Simulation summary

According to DD-RSH-CAM, Re on Ge's site in α-GeTe in R3m (remark: a charge may not be stable; this method missed its lab check on levels) has a zero-phonon line for hole capture in charge state 0 of 0.27 eV, a reorganization energy for hole capture by the q = 0 defect of 0.09 eV, a vertical emission energy for radiative hole capture by the 0 state of 0.18 eV and an emission bandwidth at 300 K for hole capture by a center of charge 0 of 0.16 eV. At the r2SCAN with HSE06 band edges + a polaron self-interaction correction level, a cadmium dopant on a zirconium site (CdZr) in zircon-type ZrSiO4 (remark: a charge may not be stable) shows a zero-phonon line energy E_ZPL for capture of an electron by the defect with charge -1 of 5.02 eV, a lattice relaxation energy for electron capture by the -1 charge state of 1.06 eV, a ⟨ħω⟩ (e⁻ capture, initial q = -1) of 74 meV, a lower bound to the Huang-Rhys S factor for electron capture at a centre in charge state -1 of 14.4, a classical NMP barrier (e⁻ capture, initial charge state -1) of 3.69 eV and a full width at half maximum of the emission band at 300 K for electron capture at charge -1 of 0.70 eV. According to HSE06 hybrid DFT, interstitial tantalum (Ta_{i}) in rock-salt lead(II) selenide (remark: a lower state may be missing; an unsure finite-size correction; this method missed its lab check on levels) has a zero-phonon line for hole capture in charge state +4 of 0.54 eV, a reorganization energy for hole capture by the q = +4 defect of 0.12 eV, a mean phonon energy ħω for hole capture at q = +4 of 18 meV, a lower-bound Huang-Rhys factor for capture of a hole by the defect with charge +4 of 6.4, a crossing-point barrier for nonradiative multiphonon hole capture by the center in charge state +4 of 0.39 eV and a vertical emission energy for radiative hole capture by the +4 state of 0.43 eV. According to DD-RSH-CAM, a platinum dopant on a molybdenum site (PtMo) in 2H-molybdenum ditelluride has a zero-phonon line for hole capture in charge state -1 of 0.75 eV, a reorganization energy for hole capture by the q = -1 defect of 0.17 eV, a mean phonon energy ħω for hole capture at q = -1 of 12 meV, a lower-bound Huang-Rhys factor for capture of a hole by the defect with charge -1 of 14.1, a crossing-point barrier for nonradiative multiphonon hole capture by the center in charge state -1 of 0.51 eV and a vertical emission energy for radiative hole capture by the -1 state of 0.58 eV.